formula	space group	system	theory	result
Ti-Pt-Zn compound TiPtZn	Cmcm, no. 63	-	vdW-DF2	density of states within about 0.2 eV of the Fermi level 0.626 states/eV per atom
molybdenum niobium silicide Mo2NbSi2	P4/mbm, no. 127	-	DFT-r2SCAN	density of states within about 0.2 eV of the Fermi level 0.664 states/eV per atom
Zr2Nb2CN3	Cmmm, no. 65	-	DFT-r2SCAN	density of states within about 0.2 eV of the Fermi level 0.322 states/eV per atom
barium zinc germanide BaZnGe	P63/mmc, no. 194	(0001) biaxial strain, ε_∥ = +2.4%, ε_⊥ = 0	DFT-PBEsol	density of states within about 0.2 eV of the Fermi level 0.238 states/eV per atom; energy relative to the unstrained cell 10.66 meV/atom; mean in-plane stress, positive in tension 2.549 GPa